DFT results

splitting of surface-bound PO into adsorbed oxygen and phosphorus atoms on Al/Sc-terminated Al3Sc(111) | harmonic transition-state theory on r2SCAN+rVV10//rev-vdW-DF2 (remark: the same calculation in rev-vdW-DF2 missed its lab check on barriers; the saddle has no imaginary mode on a rigid slab) | 200 °C forward rate constant, log10(k/s⁻¹): 9.9 | 300 °C forward rate constant, log10(k/s⁻¹): 10.5 | 400 °C forward rate constant, log10(k/s⁻¹): 10.9 | log10 of the reverse rate coefficient in s⁻¹ per surface site at 300 °C, for unit coverages of the reacting species: -10.2
the reaction CH3NH* → CH3N* + H* on Ir(111) | harmonic transition-state theory on RPBE//rev-vdW-DF2 | 200 °C forward rate constant, log10(k/s⁻¹): 4.5 | 300 °C forward rate constant, log10(k/s⁻¹): 6.0 | 400 °C forward rate constant, log10(k/s⁻¹): 7.1 | log10 of the reverse rate coefficient in s⁻¹ per surface site at 300 °C, for unit coverages of the reacting species: 1.1
reaction MoHCp2* → MoH(Cp)* + (Cp)* on Mo(110) | harmonic transition-state theory on RPBE//rev-vdW-DF2 (remark: the saddle has no imaginary mode on a rigid slab) | 200 °C forward rate constant, log10(k/s⁻¹): 11.1 | 300 °C forward rate constant, log10(k/s⁻¹): 11.5 | 400 °C forward rate constant, log10(k/s⁻¹): 11.7 | log10 of the reverse rate coefficient in s⁻¹ per surface site at 300 °C, for unit coverages of the reacting species: 11.1
surface reaction SiHCl2_ads → SiCl2_ads + H_ads on single-crystal Cu(111) | harmonic transition-state theory on rev-vdW-DF2 (remark: this method missed its lab check on barriers) | 200 °C forward rate constant, log10(k/s⁻¹): 11.5 | 300 °C forward rate constant, log10(k/s⁻¹): 11.8 | 400 °C forward rate constant, log10(k/s⁻¹): 12.1 | log10 of the reverse rate coefficient in s⁻¹ per surface site at 300 °C, for unit coverages of the reacting species: 11.0
decomposition of surface-bound Al(CH3)Br to surface-bound AlBr and CH3 on aluminum-terminated Al3Ta(110) | harmonic transition-state theory on optB88-vdW//rev-vdW-DF2 (remark: the same calculation in rev-vdW-DF2 missed its lab check on barriers; the saddle has no imaginary mode on a rigid slab) | 200 °C forward rate constant, log10(k/s⁻¹): 5.0 | 300 °C forward rate constant, log10(k/s⁻¹): 6.3 | 400 °C forward rate constant, log10(k/s⁻¹): 7.3
SiI3N(CH3)2* → SiI2N(CH3)2* + I* on the Si-terminated tetragonal MoSi2(112) surface | harmonic transition-state theory on optB88-vdW//rev-vdW-DF2 (remark: the same calculation in rev-vdW-DF2 missed its lab check on barriers) | 200 °C forward rate constant, log10(k/s⁻¹): 11.0 | 300 °C forward rate constant, log10(k/s⁻¹): 11.3 | 400 °C forward rate constant, log10(k/s⁻¹): 11.5 | log10 of the reverse rate coefficient in s⁻¹ per surface site at 300 °C, for unit coverages of the reacting species: -2.5 | log10 of the reactive sticking coefficient at 300 °C: 0.0
reaction Ir(Me-amd)* → Ir(CH3NC(CH2)NCH3)* + H* on Si-terminated IrSi(011) (axes b < a < c), Me-amd: N,N'-dimethylacetamidinate | harmonic transition-state theory on RPBE//rev-vdW-DF2 | 200 °C forward rate constant, log10(k/s⁻¹): -1.6 | 300 °C forward rate constant, log10(k/s⁻¹): 0.8 | 400 °C forward rate constant, log10(k/s⁻¹): 2.5 | log10 of the reverse rate coefficient in s⁻¹ per surface site at 300 °C, for unit coverages of the reacting species: 5.4
surface reaction AlF(ads) + H(ads) → Al(ads) + HF(ads) on Rh(211) | harmonic transition-state theory on optB88-vdW//rev-vdW-DF2 (remark: the same calculation in rev-vdW-DF2 missed its lab check on barriers) | log10 of the forward rate constant in s⁻¹ at 200 °C, per site at unit coverages: -7.8 | log10 of the forward rate constant in s⁻¹ at 300 °C, per site at unit coverages: -4.1 | log10 of the forward rate constant in s⁻¹ at 400 °C, per site at unit coverages: -1.5 | log10 of the reverse rate coefficient in s⁻¹ per surface site at 300 °C, for unit coverages of the reacting species: 12.5
reaction Ru(chd)(CO)3* → Ru(CO)3* + chd* on Ru(0001) precovered with 1.3 chd per nm², 1.59 nm² cell, chd: 1,3-cyclohexadiene | harmonic transition-state theory on optB88-vdW//rev-vdW-DF2 (remark: the same calculation in rev-vdW-DF2 missed its lab check on clean surfaces' barriers; the search may have missed a lower arrangement of the layer; may be too fast, as any rise to the separated fragments isn't counted) | 200 °C forward rate constant, log10(k/s⁻¹): 3.4 | 300 °C forward rate constant, log10(k/s⁻¹): 5.4 | 400 °C forward rate constant, log10(k/s⁻¹): 6.7 | log10 of the reactive sticking probability at 300 °C, assuming no blocking by the layer: 0.0
CH2C(CH2)NC(CH3)NCCH2 dissociation into CH3C(N)NC(CH2)CH2 and CH2C on the Ni-terminated (100) surface of δ-Ni2Si (lattice axes b < a < c) | harmonic transition-state theory on rev-vdW-DF2 (remark: this method missed its lab check on barriers) | 200 °C forward rate constant, log10(k/s⁻¹): -0.2 | 300 °C forward rate constant, log10(k/s⁻¹): 2.3 | 400 °C forward rate constant, log10(k/s⁻¹): 4.0 | log10 of the reverse rate coefficient in s⁻¹ per surface site at 300 °C, for unit coverages of the reacting species: 1.2
the reaction SiH* → H* + Si* on Si-terminated PtSi(011) (axes b < a < c) | harmonic transition-state theory on rev-vdW-DF2 (remark: this method missed its lab check on barriers) | 200 °C forward rate constant, log10(k/s⁻¹): 9.1 | 300 °C forward rate constant, log10(k/s⁻¹): 9.8 | 400 °C forward rate constant, log10(k/s⁻¹): 10.3 | log10 of the reverse rate coefficient in s⁻¹ per surface site at 300 °C, for unit coverages of the reacting species: 6.8
MoO(NH3)* decomposition to MoO(NH2)* + H* over Mo/N-terminated β-Mo2N(001) | harmonic transition-state theory on r2SCAN+rVV10//rev-vdW-DF2 (remark: the same calculation in rev-vdW-DF2 missed its lab check on barriers) | 200 °C forward rate constant, log10(k/s⁻¹): 9.2 | 300 °C forward rate constant, log10(k/s⁻¹): 9.8 | 400 °C forward rate constant, log10(k/s⁻¹): 10.1 | log10 of the reverse rate coefficient in s⁻¹ per surface site at 300 °C, for unit coverages of the reacting species: -2.5
SiI2N(C(CH3)(NCH3))(CH3)* → Me-amd* + SiI2* on the Co/Si-terminated CoSi(100) surface, Me-amd: N,N'-dimethylacetamidinate | harmonic transition-state theory on RPBE//rev-vdW-DF2 (remark: further bonds break past the saddle) | 200 °C forward rate constant, log10(k/s⁻¹): 12.3 | 300 °C forward rate constant, log10(k/s⁻¹): 12.5 | 400 °C forward rate constant, log10(k/s⁻¹): 12.6 | log10 of the reverse rate coefficient in s⁻¹ per surface site at 300 °C, for unit coverages of the reacting species: 1.0
reaction TiBr4* → TiBr3* + Br* on Si-terminated C54-TiSi2(111) precovered with 8.8 Br per nm², surface cell area 1.36 nm² | harmonic transition-state theory on optB88-vdW//rev-vdW-DF2 (remark: the same calculation in rev-vdW-DF2 missed its lab check on clean surfaces' barriers; the surface itself rearranges; it may split as it lands; the layer has a lower arrangement that the search missed; the barrier may be too high, as the path starts above the reactants' lowest state; the layer rearranges into a higher form than its reference, and a lower one may exist; the search may have missed a lower arrangement of the layer; may include a further rebuilding of the surface; the layer is metastable; DFT didn't follow the whole path; may be too fast, as any rise to the separated fragments isn't counted) | 200 °C forward rate constant, log10(k/s⁻¹): -17.9 | 300 °C forward rate constant, log10(k/s⁻¹): -12.6 | 400 °C forward rate constant, log10(k/s⁻¹): -9.0
the reaction AlCl3* → AlCl2* + Cl* on Al/Rh-terminated RhAl(110) | harmonic transition-state theory on r2SCAN+rVV10//rev-vdW-DF2 (remark: the same calculation in rev-vdW-DF2 missed its lab check on barriers; it probably has a faster way to split) | 200 °C forward rate constant, log10(k/s⁻¹): 13.0 | 300 °C forward rate constant, log10(k/s⁻¹): 13.1 | 400 °C forward rate constant, log10(k/s⁻¹): 13.1 | log10 of the reverse rate coefficient in s⁻¹ per surface site at 300 °C, for unit coverages of the reacting species: 11.2 | log10 of the reactive sticking coefficient at 300 °C: 0.0
reaction C2H4* → 2 CH2* on Si-terminated ZrSi2(021) (axes c < a < b) | harmonic transition-state theory on RPBE//rev-vdW-DF2 | 200 °C forward rate constant, log10(k/s⁻¹): 4.8 | 300 °C forward rate constant, log10(k/s⁻¹): 6.3 | 400 °C forward rate constant, log10(k/s⁻¹): 7.3 | log10 of the reverse rate coefficient in s⁻¹ per surface site at 300 °C, for unit coverages of the reacting species: 4.2 | log10 of the reactive sticking coefficient at 300 °C: -6.4
the reaction BBB* → B2* + B* on Ru/Si-terminated CsCl-type RuSi(110) | harmonic transition-state theory on optB88-vdW//rev-vdW-DF2 (remark: the same calculation in rev-vdW-DF2 missed its lab check on barriers; the surface itself rearranges; the saddle has no imaginary mode on a rigid slab) | 200 °C forward rate constant, log10(k/s⁻¹): -0.3 | 300 °C forward rate constant, log10(k/s⁻¹): 2.1 | 400 °C forward rate constant, log10(k/s⁻¹): 3.8
splitting of a C6 chain into CCCCC and a single carbon atom (all adsorbed) on the silicon-terminated (10-12) face of NbSi2, chain-C6: a chain of bare carbon atoms | harmonic transition-state theory on rev-vdW-DF2 (remark: this method missed its lab check on barriers; the surface itself rearranges) | 200 °C forward rate constant, log10(k/s⁻¹): -7.6 | 300 °C forward rate constant, log10(k/s⁻¹): -3.9 | 400 °C forward rate constant, log10(k/s⁻¹): -1.2 | log10 of the reverse rate coefficient in s⁻¹ per surface site at 300 °C, for unit coverages of the reacting species: 1.5
CH2C_ads → CHC_ads + H_ads on silicon-terminated TaSi2(10-12) | harmonic transition-state theory on rev-vdW-DF2 (remark: this method missed its lab check on barriers; the surface itself rearranges) | 200 °C forward rate constant, log10(k/s⁻¹): 2.9 | 300 °C forward rate constant, log10(k/s⁻¹): 4.7 | 400 °C forward rate constant, log10(k/s⁻¹): 6.1 | log10 of the reverse rate coefficient in s⁻¹ per surface site at 300 °C, for unit coverages of the reacting species: 4.1
CH3NCCH2_ads → CH2CNCH2_ads + H_ads on aluminum-terminated RuAl(100) | harmonic transition-state theory on rev-vdW-DF2 (remark: this method missed its lab check on barriers; the barrier may be too low, as DFT didn't follow the whole path) | 200 °C forward rate constant, log10(k/s⁻¹): 3.1 | 300 °C forward rate constant, log10(k/s⁻¹): 4.9 | 400 °C forward rate constant, log10(k/s⁻¹): 6.1 | log10 of the reverse rate coefficient in s⁻¹ per surface site at 300 °C, for unit coverages of the reacting species: 6.4 | log10 of the reactive sticking coefficient at 300 °C: 0.0
H loss from Ta(NH3)Br3* to give Ta(NH2)Br3* and H* on the N-terminated (10-11) facet of epsilon-TaN | harmonic transition-state theory on r2SCAN+rVV10//rev-vdW-DF2 (remark: the same calculation in rev-vdW-DF2 missed its lab check on barriers) | 200 °C forward rate constant, log10(k/s⁻¹): 3.0 | 300 °C forward rate constant, log10(k/s⁻¹): 4.7 | 400 °C forward rate constant, log10(k/s⁻¹): 5.9 | log10 of the reverse rate coefficient in s⁻¹ per surface site at 300 °C, for unit coverages of the reacting species: -6.1
the reaction Al(CH2CHCH2)Cl2* → AlCl2* + CH2CHCH2* on Al/Ni-terminated NiAl(110) | harmonic transition-state theory on r2SCAN+rVV10//rev-vdW-DF2 (remark: the same calculation in rev-vdW-DF2 missed its lab check on barriers) | 200 °C forward rate constant, log10(k/s⁻¹): 10.1 | 300 °C forward rate constant, log10(k/s⁻¹): 10.5 | 400 °C forward rate constant, log10(k/s⁻¹): 10.8 | log10 of the reverse rate coefficient in s⁻¹ per surface site at 300 °C, for unit coverages of the reacting species: 10.4 | log10 of the reactive sticking coefficient at 300 °C: 0.0
reaction Ni(CH2CHCH2)(Cp)* + O* → Ni(CH2CHCH)(Cp)* + OH* on Ni(111) | harmonic transition-state theory on r2SCAN+rVV10//rev-vdW-DF2 (remark: the same calculation in rev-vdW-DF2 missed its lab check on barriers) | log10 of the forward rate constant in s⁻¹ at 200 °C, per site at unit coverages: 4.7 | log10 of the forward rate constant in s⁻¹ at 300 °C, per site at unit coverages: 6.0 | log10 of the forward rate constant in s⁻¹ at 400 °C, per site at unit coverages: 7.0 | log10 of the reverse rate coefficient in s⁻¹ per surface site at 300 °C, for unit coverages of the reacting species: -9.5
AlHBr2_ads → AlBr2_ads + H_ads on aluminum-terminated Al3Ti(110) | harmonic transition-state theory on rev-vdW-DF2 (remark: this method missed its lab check on barriers) | 200 °C forward rate constant, log10(k/s⁻¹): 9.6 | 300 °C forward rate constant, log10(k/s⁻¹): 10.3 | 400 °C forward rate constant, log10(k/s⁻¹): 10.8 | log10 of the reverse rate coefficient in s⁻¹ per surface site at 300 °C, for unit coverages of the reacting species: 10.2 | log10 of the reactive sticking coefficient at 300 °C: 0.0